Calculated properties

HfFeGa5 intermetallic [#123], -1.2% axial strain in the [100] direction / PBEsol / average DOS within approximately ±0.2 eV of the Fermi level 0.364 states/eV per atom / E_strained − E_unstrained 1.337 meV per atom / uniaxial stress (+ tensile, − compressive) -2.367 GPa
FeNiSb (iron nickel antimonide) [#189] / HSE06 (remark: not the ground state) / formation enthalpy -0.06 eV atom⁻¹
ZrTiFeAl3 intermetallic [#160] / rMS-RPBEl / formation enthalpy -0.41 eV atom⁻¹
AgCuIn2Te4 (silver copper indium telluride) [#121], -2% (001) biaxial strain / PET-OMat-S (machine-learned potential) / E_strained − E_unstrained 3.688 meV per atom / half-trace of the in-plane stress tensor (compression negative) -0.906 GPa
LuRhH6 (lutetium rhodium hydride) [#166] / r2SCAN / volume 7.9 Å^3/atom
LaPd2Si (lanthanum palladium silicide) [#166] / PBEsol / volume 19.6 Å^3/atom
MgThI6 (magnesium thorium iodide) [#162] / BEEF-vdW / volume 48.8 Å^3/atom
Ag2SnPbBr6 [Cm] / HSE06 / computed energy gap 3.31 eV
Li2ZnI4 (lithium zinc iodide) [#65] / r2SCAN / computed minimum direct band gap 2.484 eV
BeCd2SSe2 [P3m1] / HSE06 (remark: doubtful: it includes the strain energy of another functional's geometry) / formation enthalpy -0.45 eV atom⁻¹
RhCu2In intermetallic [#123] / HSE06 / lowest zone-center optical phonon frequency (negative if imaginary) 123.8 cm-1
ordered Ga0.2Al0.8P [#82] / PET-OMAD-S+D3(BJ) (machine-learned potential) / elastic tensor component C44 56.82 GPa / Poisson's ratio νH in the Hill approximation 0.288 / HV (empirical estimate) 6.499 GPa / polycrystalline P-wave velocity 7.210 km s⁻¹ / shear sound speed (polycrystalline) 3.937 km s⁻¹ / Debye temperature from elastic constants 482.5 K